First-principles data

[r2SCAN] CaTlInBr2Cl2 (Cm): mean shortest distance from Br to any other atom = 2.908 Å, mean shortest distance from Cl to any other atom = 2.716 Å
[rVV10] Al₄Te₄BrClI₂ (P1): mean shortest distance from Br to any other atom = 2.302 Å
[r2SCAN] Cs₂SeF₂Br₂Cl₂ (Fmmm): mean shortest distance from Br to any other atom = 2.603 Å
[r2SCAN] Rb₂NaRhI₄Br₂ (C2/m): mean shortest distance from Br to any other atom = 2.522 Å, mean shortest distance from I to any other atom = 2.714 Å
[PBEsol] CsYIn₂BrCl₅ (P1): mean shortest distance from Br to any other atom = 2.786 Å
[r2SCAN] Rb₂TeBrCl₅ (Cm): mean shortest distance from Br to any other atom = 2.703 Å, mean shortest distance from Cl to any other atom = 2.554 Å
[HSE06] In₂SeBr₃Cl (Fmm2): mean shortest distance from Br to any other atom = 2.600 Å
[HSE06] Rb₂InBiBr₅Cl (P1): mean shortest distance from Br to any other atom = 2.875 Å
[PBEsol] Tl₂In₂BrCl₅ (P1): mean shortest distance from Br to any other atom = 2.674 Å
[HSE06+D3] HfCl₂IBr (Pc): mean shortest distance from Br to any other atom = 2.452 Å, mean shortest distance from I to any other atom = 2.672 Å
[r2SCAN] Rb₂ScInIBr₅ (P1): mean shortest distance from Br to any other atom = 2.645 Å
[HSE06] K₂CdBr₂Cl₂ (C2/m): mean shortest distance from Br to any other atom = 2.882 Å, mean shortest distance from Cl to any other atom = 2.539 Å
[r2SCAN] CsTaOBr₂Cl₂ (C2): mean shortest distance from Br to any other atom = 2.562 Å
[r2SCAN+D3(BJ)] AgAuBr2Cl2 (P-1): mean shortest distance from Br to any other atom = 2.454 Å
[HSE06] RbKPdBr₂Cl₂ (P2/m): mean shortest distance from Br to any other atom = 2.450 Å, mean shortest distance from Cl to any other atom = 2.312 Å
[rVV10] IBrCl₂ (Cm): mean shortest distance from Br to any other atom = 2.436 Å
[HSE06] RbKPdBrCl₃ (Pm): mean shortest distance from Br to any other atom = 2.433 Å, mean shortest distance from Cl to any other atom = 2.317 Å
[r2SCAN] CaTlInBr₄ (Cm): mean shortest distance from Br to any other atom = 2.891 Å
[r2SCAN] K2HgBr4 (C2/m): mean shortest distance from Br to any other atom = 2.820 Å
[r2SCAN] Ba2H2BrCl3 (Pm): mean shortest distance from Br to any other atom = 3.214 Å, mean shortest distance from Cl to any other atom = 2.926 Å
[r2SCAN] Rb2ScInI2Br4 (P-1): mean shortest distance from Br to any other atom = 2.646 Å